First-principles data

amorphous In-Ga-Zn-O (In:Ga:Zn = 4:1:1), O atom (neighbours In at 2.08 Å (which has 4 O), In at 2.19 Å (5 O), In at 2.22 Å (5 O); 2.12 Å from the defect) at an O vacancy with one H 4.0 Å away (charge -1; as H on metal; the missing O was bonded to 4 In; the metals nearest to the vacant site are In at 1.7 Å, In at 1.9 Å, In at 2.0 Å, Zn at 3.7 Å and Ga at 3.8 Å) by r2SCAN meta-GGA (remark: not checked against measurements; a learned potential made the glass; metals trap two of the electrons, and in HSE06 such forms are almost never as stable as charge +1; without the cell's charged background, about 0.2 eV higher per unit of positive charge; with the core hole its sign may differ) → initial-state oxygen 1s core-electron binding energy minus its mean value in the film without defects -0.43 eV, initial-state contribution to the O 1s binding energy shift, referenced to the same atom with no defect present -0.52 eV
substrate-free ZrO<sub>2</sub> film 6 cation layers thick, cut parallel to the (-111) plane of the monoclinic P21/c crystal, 2×1 cell with bare faces: 1 Si substituted for Zr, 89 Å² cell, dopant layer = outermost cation layer by r2SCAN on r2SCAN+rVV10 geometries (remark: not checked against measurements) → Si solution energy E<sub>sol</sub> (α-cristobalite as source, monoclinic ZrO<sub>2</sub> as by-product) 0.917 eV per Si, vacuum-level step change ΔΔE_vac (doped minus undoped, dopant side minus opposite side) 0.40 eV
4H-SiC [P63mc], S on C's site next to interstitial H, in its lowest form at each charge by HSE06 hybrid DFT (remark: not checked against measurements) → relaxation volume for q = +1, E<sub>F</sub> at the VBM 12.2 Å3, relaxation volume for q = +1, E<sub>F</sub> at the CBM 12.5 Å3, strain derivative of the defect formation energy, dE_f/dε, for biaxial tension in the (001) plane, q = +1, E<sub>F</sub> at the VBM -344 meV/%, rate of change of the formation energy with uniaxial-stress tensile strain along [100], q = +1, Fermi energy at the valence band edge, lowest value over orientations -138 meV/%, maximum strain derivative of the defect formation energy over orientations, uniaxial tension along [100], charge state +1, Fermi level at the VBM -132 meV/%
polar o-Hf<sub>0.75</sub>Zr<sub>0.25</sub>O<sub>2</sub> with 3.12% of the cations replaced by Mg and 1.56% of the O sites left vacant as compensation, fully relaxed Hf<sub>23</sub>Zr<sub>8</sub>MgO<sub>63</sub> supercell, one special quasi-random structure by r2SCAN+rVV10 (remark: not checked against measurements) → B<sub>VRH</sub> 218 GPa, G<sub>VRH</sub> 111 GPa
individual Cu adatom at the Ni(111) B-step with triangular microfacets by RPBE (remark: the same calculation in r2SCAN+rVV10 missed its lab check on metal adatoms) → adsorption energy of the adatom attached to the step from the lower terrace, free-atom reference (negative = bound) -2.996 eV
the reaction Rh(acac)(cod)* → Rh(acac)* + cod* on Rh(211) precovered with 11.2 H per nm², 1.78 nm² cell, acac: acetylacetonate, cod: 1,5-cyclooctadiene by RPBE//rev-vdW-DF2 (remark: a lower path may have been missed; only an estimate, as no saddle converged; the reactant is unbound in this method, so this means little) → activation energy from the adsorbed reactant 0.52 eV
substitutional N on the O site in amorphous Ga-Zn-O (Ga:Zn = 5:1), mean value over the sites by HISS (remark: a learned potential made the glass; not checked against measurements, and a related check on crystals missed; the sites that gave a value needn't be typical) → energy change on filling the oxygen vacancy from ½N<sub>2</sub> (charge +2 before and -1 after, Fermi level at the conduction band edge, negative if favourable) -3.44 eV
hydroxylated monoclinic ZrO2(-111), with 4.5 bridging OH per nm², reaction O-H* + O-Zr(NEt2)3* → (O)2Zr(NEt2)2* + HNEt2 (later ligand exchange; following O-H* + Zr(NEt2)4 → O-Zr(NEt2)3* + HNEt2; the grafted Zr is bonded to two O of the surface), 1.33 nm² cell by transition-state theory on HSE06-D3(BJ)//r2SCAN+rVV10 (remark: r2SCAN+rVV10 missed its lab check on barriers; the products lie above the transition state) → log10 of the barrier-crossing rate constant (k in s⁻¹) at 100 °C -0.3, log10 of the barrier-crossing rate constant (k in s⁻¹) at 200 °C 2.5, log10 of the barrier-crossing rate constant (k in s⁻¹) at 300 °C 4.3, log10 of the barrier-crossing rate constant (k in s⁻¹) at 400 °C 5.5
O_i near the a-HfO<sub>2</sub>/a-InGa<sub>3</sub>Zn<sub>2</sub>O<sub>8</sub> interface, 2.5 Å into amorphous HfO<sub>2</sub> from interface 1, bonded to 2 Hf + 1 O at charge +2 and to 3 Hf + 1 Zn at charge -2 by HSE06 hybrid DFT (remark: one site in one model; the defect moves or rebonds away from this site) → net magnetic moment (spin only) in charge state -2 0.00 Bohr magnetons, nearest-neighbour distance of the O atom (O–Zn), q = -2 1.962 Å, net atomic charge on the O atom from IAO population analysis, charge state -2 -0.95 e
alpha-Al<sub>2</sub>O<sub>3</sub> [R-3c], complex formed by Ca replacing Al and interstitial Cu, charge +1, spin 1/2, about C1 symmetry, nucleus: Al with 6 O at 1.81 to 2.01 Å and 1 Cu at 2.23 Å, 2.23 Å from the atom with the most spin by r2SCAN on HSE06 geometries (remark: the isotropic part lacks core polarization) → ²⁷Al isotropic hyperfine coupling constant -5.91 MHz, b(²⁷Al) = (A<sub>∥</sub> − A<sub>iso</sub>)/2 0.84 MHz
near-interface N dangling bond back-bonded to three Ga for Si<sub>3</sub>N<sub>4</sub> on polar GaN faces, 0.8 Å into the GaN from interface 2, the N face, (000-1), of GaN against Si3N4, total charge 0, reaction: N• + H2 → N-H + H by HISS (remark: one path at one site in one model; not checked against measurements) → reaction energy referenced to isolated reactants, with the products fully separated -0.38 eV
HfO<sub>4</sub>Zr [Pc], complex formed by Al replacing Hf and Ta replacing Hf, polar orthorhombic phase, Hf and Zr in alternate (001) planes, charge +1, spin 1/2, about C1 symmetry, nucleus: O with 1 Al at 1.96 Å, 1 Hf at 2.05 Å and 1 Zr at 2.19 Å, 2.41 Å from the atom with the most spin by HSE06 hybrid DFT → isotropic hyperfine interaction with the oxygen-17 nucleus -30.0 MHz, A<sub>dip</sub>(¹⁷O) (A∥ = A<sub>iso</sub> + 2A_dip) -24.3 MHz, ¹⁷O quadrupolar coupling constant C<sub>Q</sub> -1.66 MHz, electric field gradient asymmetry parameter 0.49, net unpaired spin inside the atomic Voronoi polyhedron 0.143 electrons, l = 0 projected spin population in the atom's PAW sphere 0.005 electrons
reaction Cu(P(CH3)3)(acac)* → Cu(P(CH3)3)* + acac* on Al-terminated θ-CuAl2(001) precovered with 15.9 Al per nm², 1.83 nm² cell, acac: acetylacetonate by optB88-vdW//rev-vdW-DF2 (remark: the same calculation in rev-vdW-DF2 missed its lab check on clean surfaces' barriers; an adsorbed state may be short-lived; the saddle has no imaginary mode on a rigid slab) → activation energy from the adsorbed reactant 0.02 eV
SiH<sub>2</sub>I<sub>2</sub> adsorbate on a tetragonal WSi<sub>2</sub>(112) slab with Si termination and a pre-existing Cl adlayer of 8.0 atoms nm⁻², cell cross-section 1.24 nm^2 by r2SCAN+rVV10//rev-vdW-DF2 (remark: the same calculation in rev-vdW-DF2 missed its lab check on clean surfaces; the surface itself rearranges; the layer rearranges into a lower form than its reference; the layer has a lower arrangement that the search missed; may include a further rebuilding of the surface) → adsorption energy (negative values indicate binding) -0.44 eV, change in adsorption energy relative to the clean surface (positive = weaker binding) 0.22 eV
gaseous ScI, name: scandium monoiodide by binary-encounter-Bethe (BEB) theory on G0W0 levels//ωB97X-D3(BJ) (remark: not checked against measurements; a ground state's spin is unsure) → peak total electron-impact ionisation cross-section 11.4 Å², electron impact energy at maximum σ<sub>ion</sub> 48 eV
the reaction Rh(CH2CHCH2)(CO)2* → Rh(CH2CCH2)(CO)2* + H* on Si-terminated MnP-type RhSi(011) (axes b < a < c) precovered with 3.8 CH2CHCH2 per nm², 1.58 nm² cell by harmonic transition-state theory on RPBE//rev-vdW-DF2 (remark: the layer has a lower arrangement that the search missed; the surface itself rearranges; the barrier may be too low, as DFT didn't follow the whole path; may be too fast, as any rise to the separated fragments isn't counted; the reactant is unbound in this method, so this means little) → log10 of the forward rate coefficient in s⁻¹ at 200 °C 1.2, log10 of the forward rate coefficient in s⁻¹ at 300 °C 3.4, log10 of the forward rate coefficient in s⁻¹ at 400 °C 5.0
amorphous SiO<sub>2</sub> with a surface OH concentration of 4.1 per nm², reaction O-H* + O-Ni(iPr-amd)* → (O)2Ni* + HiPr-amd (later ligand exchange; following O-H* + Ni(iPr-amd)2 → O-Ni(iPr-amd)* + HiPr-amd; the grafted Ni is bonded to one O of the surface; iPr-amd = N,N'-diisopropylacetamidinato), periodic surface cell, 1.45 nm² by ωB97M-V//r2SCAN+rVV10 (remark: not checked against measurements; may be largely strain; one patch of a glass that a learned potential made) → reaction energy to the separated products 2.13 eV, ΔE<sub>rxn</sub> (adsorbed products, before desorption) -0.53 eV, desorption energy E<sub>des</sub> (gaseous product) 2.67 eV
single interstitial Co atom in a-TeO<sub>2</sub>, charge state 0, averaged over the lowest-energy site in each cell by r2SCAN meta-GGA (remark: not checked against measurements; a learned potential made the glass) → dissolution energy relative to bulk Co -0.09 eV, E<sub>sol</sub> vs. isolated Co atom -4.71 eV
first intermediate in the aqueous cleavage of the Si-As bond of SiH2(OH)-AsH2 (a cluster model of arsenic-doped silicon) by HF with H3O⁺, 3 further explicit waters, etchant at 1 mol/L, its parts already together, associative path; at this point: adduct by B3LYP-D4/C-PCM → silicon–arsenic separation along the bond to the leaving group 2.383 Å, Si–F distance to the incoming group 1.683 Å, angle between the newly formed bond and the leaving-group bond 100 deg
am-HfO<sub>2</sub> with a surface F concentration of 6.7 at./nm², surface F atom (bonded to 2 Hf; 1.6 Å below the adsorbate-free surface's top heavy atom) beside intact adsorbed WF6, coverage 0.84 × 10¹⁴ cm⁻² by HSE06 ΔSCF on r2SCAN+rVV10 geometries (remark: its lab check passed, but had no case like this; one small patch, and a learned potential made the glass; the surface is metastable, as it has a lower form; a bond of the surface opens) → F 1s BE (vs. E<sub>vac</sub> of the adsorbate-free surface, one-point calibration to experiment) 690.93 eV
amorphous In-Ga-Zn-O (In:Ga:Zn = 3:2:1), O atom (neighbours Ga at 1.93 Å (which has 5 O), Ga at 1.95 Å (5 O), In at 2.27 Å (6 O), In at 2.47 Å (6 O)), defect-free quenched configuration #7, spectral broadening 1 eV, measured ZnO peak used as the energy calibration standard by LAK with a full core hole on r2SCAN geometries (remark: not checked against measurements; a learned potential made the glass) → O K-edge σ<sub>abs</sub> at peak 1 of 3 1.05 Mb, O K-edge absorption cross section at the 2nd of 3 peaks 0.68 Mb, O K-edge absorption cross section at the 3rd of 3 peaks 0.87 Mb
clean Pt(111), ordered monolayer of the phosphonic acid C11H26NO3P (R-PO(OH)2 → RPO3H* + ½ H2, R = 11-aminoundecyl), surface density 3.75 molecules per nm², 1 in each cell by rev-vdW-DF2 (remark: not checked against measurements) → grafting energy per molecule from the vapour onto the ungrafted surface (favourable when negative) -1.79 eV, reaction energy per unit area relative to the uncoated surface and gas-phase molecules (negative = favorable) -6.7 eV/nm², work function of the unfunctionalized surface 5.99 eV
reactant adduct in the vapor-phase ligand-exchange step Ta(C<sub>2</sub>H<sub>5</sub>)F<sub>4</sub> + Zn(C<sub>2</sub>H<sub>5</sub>)<sub>2</sub> → Ta(C<sub>2</sub>H<sub>5</sub>)<sub>2</sub>F<sub>3</sub> + Zn(C<sub>2</sub>H<sub>5</sub>)F, singlet state by ωB97X-D3(BJ) → entropy difference ΔS vs. free reactants (298 K, 1 bar) -181.0 J/(mol K), Hirshfeld partial charge summed over the first reactant's atoms -0.10 e
clean CuO(111) surface, top Cu atom (originally bonded to 3 O) carrying 1 Me2amd (the surface has 1 H on its O atoms; Me2amd = N,N'-dimethylacetamidinate), 1.39 nm^2 surface supercell by r2SCAN+rVV10 (remark: r2SCAN+rVV10 distorts this crystal's cell) → Cu Bader charge 1.08 e, net Bader charge of all ligands -0.44 e, Δz of the Cu atom (positive outward) 0.12 Å, shortest bond length between the Cu atom and the surface 1.92 Å, number of remaining Cu–surface bonds 3